DFT results

Formula  Symmetry  System  Functional  Remark  Result
rhombohedral bismuth telluride  -  Co interstitial (Coᵢ)  HSE06  a lower state may be missing; this method missed its lab check on levels  zero phonon line (hole capture at charge +1) 0.44 eV; relaxation energy (hole capture at charge +1) 0.17 eV; emission peak if radiative (hole capture at charge +1) 0.27 eV; emission width at 300 K (hole capture at charge +1) 0.22 eV
tetragonal lead titanate  P4mm, #99  substitutional Pt impurity at the Ti site (PtTi)  r2SCAN with HSE06 band edges  -  zero phonon line (hole capture at charge -2) 1.62 eV; relaxation energy (hole capture at charge -2) 1.00 eV; mean phonon energy (hole capture at charge -2) 47 meV; lower bound on the Huang Rhys factor (hole capture at charge -2) 21.0; classical barrier to nonradiative capture (hole capture at charge -2) 0.10 eV; emission width at 300 K (hole capture at charge -2) 0.60 eV
YAG (YAG)  Ia3̄d, #230  substitutional Be impurity at the Y site (BeY)  DD-RSH-CAM  this method missed its lab check on levels  zero phonon line (electron capture at charge 0) 5.33 eV; relaxation energy (electron capture at charge 0) 1.62 eV; mean phonon energy (electron capture at charge 0) 67 meV; lower bound on the Huang Rhys factor (electron capture at charge 0) 24.1; classical barrier to nonradiative capture (electron capture at charge 0) 2.13 eV; emission peak if radiative (electron capture at charge 0) 3.71 eV
wurtzite beryllium oxide  -  substitutional Sr impurity at the Be site (SrBe)  r2SCAN with HSE06 band edges + a polaron self-interaction correction  the carriers may be the host's own  zero phonon line (electron capture at charge +1) 8.06 eV; relaxation energy (electron capture at charge +1) 1.18 eV; mean phonon energy (electron capture at charge +1) 107 meV; lower bound on the Huang Rhys factor (electron capture at charge +1) 11.0; classical barrier to nonradiative capture (electron capture at charge +1) 10.03 eV; emission width at 300 K (electron capture at charge +1) 0.85 eV
zircon-type hafnium silicate  -  substitutional Pt impurity at the Hf site (PtHf)  HSE06  -  zero phonon line (hole capture at charge -2) 3.98 eV; relaxation energy (hole capture at charge -2) 1.18 eV; mean phonon energy (hole capture at charge -2) 62 meV; classical barrier to nonradiative capture (hole capture at charge -2) 1.65 eV; emission peak if radiative (hole capture at charge -2) 2.79 eV; emission width at 300 K (hole capture at charge -2) 0.70 eV
boron nitride  F4̄3m, #216  substitutional K impurity at the B site (KB)  DD-RSH-CAM  not converged with the cell's size  zero phonon line (electron capture at charge -1) 2.89 eV; relaxation energy (electron capture at charge -1) 0.89 eV; mean phonon energy (electron capture at charge -1) 111 meV; lower bound on the Huang Rhys factor (electron capture at charge -1) 8.1; classical barrier to nonradiative capture (electron capture at charge -1) 1.11 eV; emission peak if radiative (electron capture at charge -1) 2.00 eV
Al₃As₄In  P4̄3m, #215  Cl interstitial (Clᵢ), ordered alloy  r2SCAN with HSE06 band edges  a lower state may be missing  zero phonon line (electron capture at charge 0) 1.50 eV; relaxation energy (electron capture at charge 0) 1.34 eV
2H-molybdenum ditelluride  P6₃/mmc, #194  substitutional Er impurity at the Mo site (ErMo)  r2SCAN+rVV10 with HSE06 band edges  the carriers may be the host's own; this method missed its lab check on levels  zero phonon line (electron capture at charge 0) 0.72 eV; relaxation energy (electron capture at charge 0) 0.06 eV; emission width at 300 K (electron capture at charge 0) 0.13 eV
zinc-blende boron arsenide  -  substitutional Cd impurity at the B site (CdB)  DD-RSH-CAM  not converged with the cell's size; this method missed its lab check on levels  zero phonon line (electron capture at charge 0) 1.22 eV; relaxation energy (electron capture at charge 0) 0.17 eV; mean phonon energy (electron capture at charge 0) 63 meV; lower bound on the Huang Rhys factor (electron capture at charge 0) 2.7; classical barrier to nonradiative capture (electron capture at charge 0) 1.67 eV; emission peak if radiative (electron capture at charge 0) 1.06 eV
CdMg₃Te₄  P4̄3m, #215  W interstitial (Wᵢ), ordered alloy  r2SCAN+rVV10 with HSE06 band edges  a lower state may be missing  zero phonon line (hole capture at charge +1) 1.43 eV; relaxation energy (hole capture at charge +1) 0.21 eV; mean phonon energy (hole capture at charge +1) 26 meV; lower bound on the Huang Rhys factor (hole capture at charge +1) 7.9; classical barrier to nonradiative capture (hole capture at charge +1) 1.78 eV; emission width at 300 K (hole capture at charge +1) 0.26 eV
Ge4SeS3  P-1  Al on Ge's site, an ordered alloy, on the 2i site with 3 S neighbours at a mean 2.44 Å  HSE06  a charge may not be stable; not checked against measurements  zero phonon line (hole capture at charge -1) 0.82 eV; relaxation energy (hole capture at charge -1) 0.53 eV; mean phonon energy (hole capture at charge -1) 19 meV; lower bound on the Huang Rhys factor (hole capture at charge -1) 27.2; classical barrier to nonradiative capture (hole capture at charge -1) 0.04 eV
MgSe₂Zn  P4̄m2, #115  substitutional Ru impurity at the Zn site (RuZn), ordered alloy  HSE06  -  zero phonon line (hole capture at charge -1) 2.28 eV; relaxation energy (hole capture at charge -1) 0.23 eV; mean phonon energy (hole capture at charge -1) 35 meV; lower bound on the Huang Rhys factor (hole capture at charge -1) 6.5; classical barrier to nonradiative capture (hole capture at charge -1) 4.63 eV; emission peak if radiative (hole capture at charge -1) 2.05 eV
Al₃GaP₄  P4̄3m, #215  C interstitial (Cᵢ), ordered alloy  r2SCAN with HSE06 band edges  a lower state may be missing  zero phonon line (electron capture at charge +1) 1.48 eV; relaxation energy (electron capture at charge +1) 0.35 eV; mean phonon energy (electron capture at charge +1) 58 meV; lower bound on the Huang Rhys factor (electron capture at charge +1) 6.1; classical barrier to nonradiative capture (electron capture at charge +1) 0.90 eV; emission width at 300 K (electron capture at charge +1) 0.37 eV
orthorhombic antimony trisulfide  -  substitutional Ge impurity at the S site (GeS), Wyckoff 4c, CN = 3 (Sb), d_avg = 2.75 Å  r2SCAN+rVV10 with HSE06 band edges  -  zero phonon line (hole capture at charge -2) 1.06 eV; relaxation energy (hole capture at charge -2) 0.39 eV; mean phonon energy (hole capture at charge -2) 18 meV; lower bound on the Huang Rhys factor (hole capture at charge -2) 20.9; classical barrier to nonradiative capture (hole capture at charge -2) 0.29 eV; emission width at 300 K (hole capture at charge -2) 0.34 eV
zircon (ZrSiO₄)  -  Ta interstitial (Taᵢ)  HSE06  a lower state may be missing; a charge may not be stable; this method missed its lab check on levels  zero phonon line (electron capture at charge +4) 3.54 eV; relaxation energy (electron capture at charge +4) 0.87 eV; mean phonon energy (electron capture at charge +4) 86 meV; lower bound on the Huang Rhys factor (electron capture at charge +4) 10.1; classical barrier to nonradiative capture (electron capture at charge +4) 2.07 eV; emission peak if radiative (electron capture at charge +4) 2.68 eV
rutile germanium dioxide  -  substitutional W impurity at the Ge site (WGe)  r2SCAN with HSE06 band edges  -  zero phonon line (electron capture at charge +2) 2.14 eV; relaxation energy (electron capture at charge +2) 0.77 eV; mean phonon energy (electron capture at charge +2) 86 meV; lower bound on the Huang Rhys factor (electron capture at charge +2) 9.0; classical barrier to nonradiative capture (electron capture at charge +2) 0.61 eV; emission width at 300 K (electron capture at charge +2) 0.63 eV
AlAs₈Ga₇  F4̄3m, #216  substitutional C impurity at the Ga site (CGa), chemically ordered alloy, 4a site, 4 As neighbors, mean bond length 2.46 Å  HSE06  a charge may not be stable; this method missed its lab check on levels  zero phonon line (hole capture at charge 0) 1.16 eV; relaxation energy (hole capture at charge 0) 0.11 eV; mean phonon energy (hole capture at charge 0) 28 meV; lower bound on the Huang Rhys factor (hole capture at charge 0) 3.8; classical barrier to nonradiative capture (hole capture at charge 0) 2.59 eV; emission peak if radiative (hole capture at charge 0) 1.05 eV
Al₇BN₈  Cm, #8  substitutional Si impurity at the N site (SiN), ordered alloy, 2a site coordinated by 1 B and 3 Al at an average distance of 1.83 Å  DD-RSH-CAM  this method missed its lab check on levels  zero phonon line (hole capture at charge -1) 3.63 eV; relaxation energy (hole capture at charge -1) 0.67 eV; mean phonon energy (hole capture at charge -1) 86 meV; lower bound on the Huang Rhys factor (hole capture at charge -1) 7.8; classical barrier to nonradiative capture (hole capture at charge -1) 3.30 eV; emission peak if radiative (hole capture at charge -1) 2.97 eV
MgSe₄Zn₃  P4̄3m, #215  substitutional Sn impurity at the Mg site (SnMg), ordered alloy  HSE06  -  zero phonon line (hole capture at charge +1) 1.44 eV; relaxation energy (hole capture at charge +1) 0.54 eV; mean phonon energy (hole capture at charge +1) 21 meV; lower bound on the Huang Rhys factor (hole capture at charge +1) 25.0; classical barrier to nonradiative capture (hole capture at charge +1) 0.39 eV; emission peak if radiative (hole capture at charge +1) 0.91 eV
HfO2  P42/nmc  vanadium (V, which isn't a vacancy) on Hf's site  DD-RSH-CAM  a charge may not be stable; this method missed its lab check on levels  zero phonon line (electron capture at charge 0) 4.38 eV; relaxation energy (electron capture at charge 0) 1.70 eV; mean phonon energy (electron capture at charge 0) 76 meV; lower bound on the Huang Rhys factor (electron capture at charge 0) 22.5; classical barrier to nonradiative capture (electron capture at charge 0) 1.05 eV; emission peak if radiative (electron capture at charge 0) 2.68 eV
Ga3AlP4  P-43m  K on Ga's site, an ordered alloy  DD-RSH-CAM  -  zero phonon line (hole capture at charge -2) 1.26 eV; relaxation energy (hole capture at charge -2) 0.16 eV; mean phonon energy (hole capture at charge -2) 33 meV; lower bound on the Huang Rhys factor (hole capture at charge -2) 4.9; classical barrier to nonradiative capture (hole capture at charge -2) 1.87 eV; emission peak if radiative (hole capture at charge -2) 1.10 eV
zinc-blende cadmium telluride  -  Al interstitial (Alᵢ)  DD-RSH-CAM  a lower state may be missing; a charge may not be stable; the guest may have taken a host atom's site; this method missed its lab check on levels  zero phonon line (hole capture at charge +2) 1.03 eV
3C-SiC  F-43m  interstitial Au  DD-RSH-CAM  a lower state may be missing; the guest may have taken a host atom's site; this method missed its lab check on levels  zero phonon line (electron capture at charge +2) 1.67 eV; relaxation energy (electron capture at charge +2) 0.29 eV; mean phonon energy (electron capture at charge +2) 79 meV; lower bound on the Huang Rhys factor (electron capture at charge +2) 3.7; classical barrier to nonradiative capture (electron capture at charge +2) 1.62 eV; emission peak if radiative (electron capture at charge +2) 1.38 eV
paratellurite (tellurium dioxide)  -  substitutional Pd impurity at the Te site (PdTe)  HSE06  -  zero phonon line (electron capture at charge -1) 2.90 eV; relaxation energy (electron capture at charge -1) 1.15 eV; mean phonon energy (electron capture at charge -1) 56 meV; lower bound on the Huang Rhys factor (electron capture at charge -1) 20.7; classical barrier to nonradiative capture (electron capture at charge -1) 0.67 eV; emission peak if radiative (electron capture at charge -1) 1.75 eV
zincite (zinc oxide)  -  substitutional Si impurity at the O site (SiO)  r2SCAN with HSE06 band edges  an unsure finite-size correction  zero phonon line (electron capture at charge +3) 1.35 eV